Computed values

formula	case	functional	remark	result
uncovered monoclinic HfO2 (001)	etch step CCl4(g) → CCl3 (near the surface, with no covalent bond to it) + Cl (on 2 Hf), where the CCl3 is held as a cation (CCl4 breaking its C-Cl bond), in-plane supercell area: 1.06 nm2	r²SCAN+rVV10	the surface is metastable, as it has a lower form	Bader charge of the reacting Hf atom at the transition state 2.66 e; Bader charge of the reacting O atom at the transition state -1.29 e; Bader charge of the reacting C atom at the transition state 0.47 e; Bader charge of the reacting Cl atom at the transition state -0.62 e
non-crystalline SiO2 with 4.1 surface OH per nm²	reaction O-H* + O-HfCl3* → (O)2HfCl2* + HCl (later ligand exchange; following O-H* + HfCl4 → O-HfCl3* + HCl; the grafted Hf is bonded to one O and one OH of the surface), 1.45 nm² simulation cell	r²SCAN+rVV10	one patch of a glass that a learned potential made	Bader charge of the reacting Hf atom at the transition state 2.57 e; Bader charge of the reacting Cl atom at the transition state -0.33 e